Computed values

A15 Zr3Au, (111) surface plane by r²SCAN -> work function 3.41 eV
Ru3Ir (space group P63/mmc), (10-11) surface plane by r²SCAN -> work function 4.61 eV
Ca3PtO6 (space group R-3), (21-34) surface by r²SCAN -> work function 4.87 eV
HfPd2Hg (space group P4/nmm), (001) surface plane by r2SCAN+rVV10 -> work function 3.54 eV
Fe2Pd7 (space group Fmmm), (010) surface plane by r²SCAN -> work function 4.66 eV
Tm2Rh3Ge (space group R-3m), (01-15) surface plane by r²SCAN -> work function 3.78 eV
NiPt (space group Fd-3m), (100) surface by r²SCAN -> work function 5.13 eV
Ta6NiOs (space group Pm-3), (110) surface, no spin by r²SCAN -> work function 4.25 eV
ZrTaCuGeSi2Se (space group P4/nmm), (001) surface plane by r²SCAN -> work function 4.86 eV
Ti2CoAl3 (space group P63/mmc), (11-20) surface plane by r²SCAN -> work function 4.15 eV
Hf3Te4 (space group P63/m), (11-20) surface plane by r2SCAN+rVV10 -> work function 4.04 eV
Y4C5 (space group Pbam), (201) surface by r2SCAN+rVV10 -> work function 2.52 eV